pair of neutral P and Sc atoms in vacuum, lowest electronic state found, relative to the separate atoms by scalar-relativistic r²SCAN (remark: not checked against measurements) -> interaction energy at a separation of 0.15 Å 10955.8 eV, interaction energy at a separation of 0.2 Å 6278.2 eV, interaction energy at a separation of 0.25 Å 3989.1 eV, interaction energy at a separation of 0.3 Å 2742.9 eV, interaction energy at a separation of 0.35 Å 1884.6 eV, interaction energy at a separation of 0.4 Å 1326.1 eV
an isolated pair of neutral V and Au atoms, lowest electronic state found, relative to the separate atoms by scalar-relativistic ωB97M-V (remark: not checked against measurements) -> interaction energy at a separation of 0.7 Å 727.9 eV, interaction energy at a separation of 0.8 Å 421.6 eV, interaction energy at a separation of 0.9 Å 253.2 eV, interaction energy at a separation of 1 Å 156.2 eV, interaction energy at a separation of 1.1 Å 97.80 eV, interaction energy at a separation of 1.2 Å 61.91 eV
pair of neutral Ca and Y atoms in vacuum, lowest electronic state found, relative to the separate atoms by scalar-relativistic LDA (remark: not checked against measurements) -> interaction energy at a separation of 1.2 Å 59.90 eV, interaction energy at a separation of 1.3 Å 40.69 eV, interaction energy at a separation of 1.4 Å 27.61 eV, interaction energy at a separation of 1.5 Å 18.67 eV, interaction energy at a separation of 1.6 Å 12.54 eV, interaction energy at a separation of 1.8 Å 5.540 eV
pair of neutral F and Mo atoms in vacuum, lowest electronic state found, relative to the separate atoms by scalar-relativistic LDA (remark: not checked against measurements) -> interaction energy at a separation of 1.1 Å 24.19 eV, interaction energy at a separation of 1.2 Å 12.33 eV, interaction energy at a separation of 1.3 Å 4.972 eV, interaction energy at a separation of 1.4 Å 0.578 eV, interaction energy at a separation of 1.5 Å -2.682 eV, interaction energy at a separation of 1.6 Å -4.583 eV
pair of neutral Se and I atoms in vacuum, lowest electronic state found, relative to the separate atoms by scalar-relativistic MP2 (remark: not checked against measurements) -> interaction energy at a separation of 0.8 Å 543.2 eV, interaction energy at a separation of 0.9 Å 335.6 eV, interaction energy at a separation of 1 Å 214.8 eV, interaction energy at a separation of 1.1 Å 141.8 eV, interaction energy at a separation of 1.2 Å 95.23 eV, interaction energy at a separation of 1.3 Å 64.06 eV
pair of neutral H and Pt atoms in vacuum, lowest electronic state found, relative to the separate atoms by scalar-relativistic PBE0 (remark: not checked against measurements) -> interaction energy at a separation of 0.07 Å 8431.6 eV, interaction energy at a separation of 0.1 Å 4796.1 eV, interaction energy at a separation of 0.125 Å 3276.1 eV, interaction energy at a separation of 0.15 Å 2338.1 eV, interaction energy at a separation of 0.2 Å 1295.7 eV, interaction energy at a separation of 0.25 Å 789.4 eV
an isolated pair of neutral Ne and Ca atoms, lowest electronic state found, relative to the separate atoms by scalar-relativistic r²SCAN (remark: not checked against measurements) -> interaction energy at a separation of 0.4 Å 943.5 eV, interaction energy at a separation of 0.45 Å 705.0 eV, interaction energy at a separation of 0.5 Å 519.8 eV, interaction energy at a separation of 0.6 Å 288.1 eV, interaction energy at a separation of 0.7 Å 169.4 eV, interaction energy at a separation of 0.8 Å 106.6 eV
pair of neutral Al and Tc atoms in vacuum, lowest electronic state found, relative to the separate atoms by scalar-relativistic LDA (remark: not checked against measurements) -> interaction energy at a separation of 0.5 Å 1072.4 eV, interaction energy at a separation of 0.6 Å 601.6 eV, interaction energy at a separation of 0.7 Å 366.1 eV, interaction energy at a separation of 0.8 Å 232.6 eV, interaction energy at a separation of 0.9 Å 149.0 eV, interaction energy at a separation of 1 Å 94.46 eV
pair of neutral Ga and Bi atoms in vacuum, lowest electronic state found, relative to the separate atoms by scalar-relativistic ωB97M-V (remark: not checked against measurements) -> interaction energy at a separation of 0.35 Å 8919.2 eV, interaction energy at a separation of 0.4 Å 6156.5 eV, interaction energy at a separation of 0.45 Å 4361.3 eV, interaction energy at a separation of 0.5 Å 3117.8 eV, interaction energy at a separation of 0.6 Å 1654.8 eV, interaction energy at a separation of 0.7 Å 946.4 eV
pair of neutral O and Hf atoms in vacuum, lowest electronic state found, relative to the separate atoms by scalar-relativistic CCSD(T) (remark: not checked against measurements; lacks spin-orbit coupling, which matters here) -> interaction energy at a separation of 0.8 Å 141.3 eV, interaction energy at a separation of 0.9 Å 78.87 eV, interaction energy at a separation of 1 Å 43.62 eV, interaction energy at a separation of 1.1 Å 22.27 eV, interaction energy at a separation of 1.2 Å 9.187 eV, interaction energy at a separation of 1.3 Å 1.065 eV
an isolated pair of neutral Mo and Au atoms, lowest electronic state found, relative to the separate atoms by scalar-relativistic ωB97M-V (remark: not checked against measurements) -> interaction energy at a separation of 2.4 Å -1.751 eV
an isolated pair of neutral Xe and Ta atoms, lowest electronic state found, relative to the separate atoms by scalar-relativistic r²SCAN (remark: not checked against measurements) -> interaction energy at a separation of 0.4 Å 8455.9 eV, interaction energy at a separation of 0.45 Å 5840.9 eV, interaction energy at a separation of 0.5 Å 4171.2 eV, interaction energy at a separation of 0.6 Å 2286.3 eV, interaction energy at a separation of 0.7 Å 1311.0 eV, interaction energy at a separation of 0.8 Å 779.4 eV
pair of neutral In and Cs atoms in vacuum, lowest electronic state found, relative to the separate atoms by scalar-relativistic Hartree-Fock (remark: not checked against measurements) -> interaction energy at a separation of 0.8 Å 776.6 eV, interaction energy at a separation of 0.9 Å 496.0 eV, interaction energy at a separation of 1 Å 317.2 eV, interaction energy at a separation of 1.1 Å 206.7 eV, interaction energy at a separation of 1.2 Å 138.5 eV, interaction energy at a separation of 1.3 Å 95.26 eV
pair of neutral Ni and Os atoms in vacuum, lowest electronic state found, relative to the separate atoms by scalar-relativistic LDA (remark: not checked against measurements) -> interaction energy at a separation of 0.8 Å 406.4 eV, interaction energy at a separation of 0.9 Å 234.5 eV
an isolated pair of neutral Sc and Ag atoms, lowest electronic state found, relative to the separate atoms by scalar-relativistic LDA (remark: not checked against measurements) -> interaction energy at a separation of 0.6 Å 969.2 eV, interaction energy at a separation of 0.7 Å 548.8 eV, interaction energy at a separation of 0.8 Å 319.5 eV, interaction energy at a separation of 0.9 Å 194.0 eV, interaction energy at a separation of 1 Å 121.7 eV, interaction energy at a separation of 1.1 Å 77.62 eV
pair of neutral K and Rb atoms in vacuum, lowest electronic state found, relative to the separate atoms by scalar-relativistic LDA (remark: not checked against measurements) -> interaction energy at a separation of 0.25 Å 7697.9 eV, interaction energy at a separation of 0.3 Å 5032.2 eV, interaction energy at a separation of 0.35 Å 3491.1 eV, interaction energy at a separation of 0.4 Å 2507.7 eV, interaction energy at a separation of 0.45 Å 1780.3 eV, interaction energy at a separation of 0.5 Å 1293.6 eV
pair of neutral Ne and As atoms in vacuum, lowest electronic state found, relative to the separate atoms by scalar-relativistic Hartree-Fock (remark: not checked against measurements) -> interaction energy at a separation of 0.15 Å 10972.3 eV, interaction energy at a separation of 0.2 Å 6332.0 eV, interaction energy at a separation of 0.25 Å 4057.0 eV, interaction energy at a separation of 0.3 Å 2666.4 eV, interaction energy at a separation of 0.35 Å 1809.6 eV, interaction energy at a separation of 0.4 Å 1267.0 eV
pair of neutral Rh and Bi atoms in vacuum, lowest electronic state found, relative to the separate atoms by scalar-relativistic PBE0 (remark: not checked against measurements) -> interaction energy at a separation of 0.9 Å 498.9 eV, interaction energy at a separation of 1 Å 317.7 eV, interaction energy at a separation of 1.1 Å 206.0 eV
pair of neutral Cu and Kr atoms in vacuum, lowest electronic state found, relative to the separate atoms by scalar-relativistic ωB97M-V (remark: not checked against measurements) -> interaction energy at a separation of 0.6 Å 937.5 eV, interaction energy at a separation of 0.7 Å 543.5 eV, interaction energy at a separation of 0.8 Å 306.1 eV, interaction energy at a separation of 0.9 Å 179.8 eV, interaction energy at a separation of 1 Å 110.1 eV, interaction energy at a separation of 1.1 Å 69.57 eV
an isolated pair of neutral Kr and Tl atoms, lowest electronic state found, relative to the separate atoms by scalar-relativistic PBE0 (remark: not checked against measurements; lacks spin-orbit coupling, which matters here) -> interaction energy at a separation of 1.8 Å 12.80 eV, interaction energy at a separation of 2 Å 6.523 eV, interaction energy at a separation of 2.2 Å 3.338 eV, interaction energy at a separation of 2.4 Å 1.688 eV, interaction energy at a separation of 2.6 Å 0.831 eV, interaction energy at a separation of 2.8 Å 0.390 eV
an isolated pair of neutral H and Cu atoms, lowest electronic state found, relative to the separate atoms by scalar-relativistic LDA (remark: not checked against measurements) -> interaction energy at a separation of 0.6 Å 29.62 eV, interaction energy at a separation of 0.7 Å 15.48 eV, interaction energy at a separation of 0.8 Å 7.450 eV, interaction energy at a separation of 0.9 Å 2.691 eV, interaction energy at a separation of 1 Å -0.155 eV, interaction energy at a separation of 1.1 Å -1.826 eV
an isolated pair of neutral Pd atoms, lowest electronic state found, relative to the separate atoms by scalar-relativistic CCSD(T) (remark: not checked against measurements) -> interaction energy at a separation of 1.6 Å 13.27 eV, interaction energy at a separation of 1.8 Å 4.385 eV, interaction energy at a separation of 2 Å 0.943 eV, interaction energy at a separation of 2.2 Å -0.354 eV, interaction energy at a separation of 2.4 Å -0.742 eV
an isolated pair of neutral Sr and Pd atoms, lowest electronic state found, relative to the separate atoms by scalar-relativistic PBE0 (remark: not checked against measurements) -> interaction energy at a separation of 0.7 Å 864.6 eV, interaction energy at a separation of 0.8 Å 524.6 eV, interaction energy at a separation of 0.9 Å 315.3 eV, interaction energy at a separation of 1 Å 191.3 eV, interaction energy at a separation of 1.1 Å 118.0 eV, interaction energy at a separation of 1.2 Å 73.68 eV
pair of neutral Cd and Hg atoms in vacuum, lowest electronic state found, relative to the separate atoms by scalar-relativistic Hartree-Fock (remark: not checked against measurements) -> interaction energy at a separation of 1.5 Å 42.62 eV, interaction energy at a separation of 1.6 Å 28.65 eV, interaction energy at a separation of 1.8 Å 13.35 eV, interaction energy at a separation of 2 Å 6.391 eV, interaction energy at a separation of 2.2 Å 3.220 eV, interaction energy at a separation of 2.4 Å 1.722 eV